{"compound": "Mg3Zn4S5Se2", "space_group": "R3m", "method": "DFT (LDA)", "calculated band gap [eV]": 1.69}
{"compound": "YAlHfN2", "space_group": "C2/m", "method": "HSE06+D3(BJ)", "calculated band gap [eV]": 0.00}
{"compound": "ZrTaGaC", "space_group": "P-3m1, trigonal", "method": "DFT-HSE06", "calculated band gap [eV]": 0.00}
{"compound": "ordered Cd0.6Zn0.4Se0.4Te0.6", "space_group": "R3m, rhombohedral", "system": "(0001)-plane biaxial strain: +0.75%", "method": "DFT-HSE06", "calculated band gap [eV]": 1.22}
{"compound": "Ca2MoO5", "space_group": "C2", "system": "at 6 GPa", "method": "DFT (LDA)", "calculated band gap [eV]": 2.78}
{"compound": "SrCaSnO4", "space_group": "Pmc2_1, orthorhombic", "method": "PBEsol+D3(BJ)", "calculated band gap [eV]": 2.72}
{"compound": "SnSi7", "space_group": "Amm2", "system": "on the lattice of GeSi7", "method": "MS2", "calculated band gap [eV]": 0.41}
{"compound": "LaMgPd2Zn", "space_group": "I-4m2, tetragonal", "method": "SCAN+rVV10", "calculated band gap [eV]": 0.00}